Simulation summary

* SiP2N4S [P2_1, No. 4]: r2SCAN+rVV10 formation energy -0.60 eV per atom
* BaZrNbSe5 (barium zirconium niobium selenide) [P-1, No. 2]: r2SCAN density 5.49 g/cm3, formation energy with respect to competing phases 56 meV/atom, atomisation energy per atom 4.89 eV per atom, density of states at the Fermi level 0.18 per eV per atom
* MgAlSb [R-3]: r2SCAN+rVV10 magnetization M 0.00 μB/atom
* SrWBS5 [P-1]: r2SCAN atomic volume 22.6 Å3/atom